Calculated properties

When SrTiO3 in Amm2 (+2% isotropic strain within the (010) plane) is calculated with DFT-PBEsol, the total energy per atom referenced to zero strain is 10.31 meV atom⁻¹ and the mean in-plane stress (negative in compression) is 6.648 GPa.
When Al6P5N in P31m (-1.2% isotropic strain within the (0001) plane) is calculated with DFT-PBEsol, the total energy per atom referenced to zero strain is 3.650 meV atom⁻¹ and the mean in-plane stress (negative in compression) is -2.671 GPa.
When a 2D sheet of GeBi2Te4 (in-plane εxx = εyy = +1%) is calculated with DFT-PBEsol, the total energy per atom referenced to zero strain is 1.465 meV atom⁻¹ and the mean in-plane 2D stress (positive = tensile) is 1.026 N/m.
When zinc-blende HgSe (-2.4% isotropic strain within the (111) plane) is calculated with DFT (r2SCAN), the total energy per atom referenced to zero strain is 8.447 meV atom⁻¹ and the mean in-plane stress (negative in compression) is -1.907 GPa.
When 8H-ZnS (+1% isotropic strain within the (0001) plane) is calculated with SevenNet-l3i5 (machine-learned potential), the total energy per atom referenced to zero strain is 1.746 meV atom⁻¹ and the mean in-plane stress (negative in compression) is 1.354 GPa.
We ran MACE-MPA-0 (machine-learned potential) on a 2D sheet of ordered Sn0.5Ge0.5Se (uniaxial ε = +1% along the shortest lattice translation) and found that its total energy per atom referenced to zero strain is 0.211 meV atom⁻¹ and its in-plane uniaxial stress (+ tensile, − compressive) is 0.147 N/m.
We ran PET-MAD-S 1.6 (machine-learned potential) on Li2BiNbO6 in R-3 (+1% isotropic strain within the (0001) plane) and found that its total energy per atom referenced to zero strain is 1.252 meV atom⁻¹ and its mean in-plane stress (negative in compression) is 1.771 GPa.
We ran GFN1-xTB (tight binding) on ordered W0.5Mo0.5S2 in P-3m1 (-0.5% isotropic strain within the (0001) plane) (remark: doubtful: it relaxed to a cell whose proportions differ from the given one's by over 8%) and found that its total energy per atom referenced to zero strain is 0.580 meV atom⁻¹ and its mean in-plane stress (negative in compression) is -1.085 GPa.
When ordered Ge0.5Si0.5O2 in C2 (-0.75% isotropic strain within the (001) plane) is calculated with DFT-PBE, the total energy per atom referenced to zero strain is 0.645 meV atom⁻¹ and the mean in-plane stress (negative in compression) is -0.533 GPa.
When a 2D sheet of Zr2S2SeTe (in-plane εxx = εyy = +6%) is calculated with PET-MAD-S 1.6 (machine-learned potential), the total energy per atom referenced to zero strain is 70.08 meV atom⁻¹ and the mean in-plane 2D stress (positive = tensile) is 3.966 N/m.
We ran Tersoff (force field) on wurtzite GaAs in P63mc (-1.6% uniaxial strain along [1-100]) and found that its total energy per atom referenced to zero strain is 1.867 meV atom⁻¹ and its axial stress under uniaxial loading (tensile positive) is -1.657 GPa.
We ran SevenNet-l3i5 (machine-learned potential) on InGaNAs in R3m (-1% uniaxial strain along [0001]) and found that its total energy per atom referenced to zero strain is 0.686 meV atom⁻¹ and its axial stress under uniaxial loading (tensile positive) is -1.146 GPa.
When CdZnSSe in P3m1 (-0.75% isotropic strain within the (0001) plane) is calculated with PET-MAD-S 1.6 (machine-learned potential), the total energy per atom referenced to zero strain is 0.891 meV atom⁻¹ and the mean in-plane stress (negative in compression) is -0.790 GPa.
When RbAu5 in P6/mmm (under +5.4% shear between [1-100] and [11-20]) is calculated with PET-OMAD-S (machine-learned potential), the total energy per atom referenced to zero strain is 5.702 meV atom⁻¹ and the shear stress is 1.592 GPa.
When wurtzite CdS (+1% [11-20] uniaxial strain) is calculated with PET-MAD-S 1.6 (machine-learned potential), the total energy per atom referenced to zero strain is 0.303 meV atom⁻¹ and the axial stress under uniaxial loading (tensile positive) is 0.414 GPa.
We ran PET-MAD-S 1.6 (machine-learned potential) on hexagonal NiSe in P63/mmc (-2% biaxial strain in the (11-20) plane) and found that its total energy per atom referenced to zero strain is 4.641 meV atom⁻¹ and its mean in-plane stress (negative in compression) is -2.626 GPa.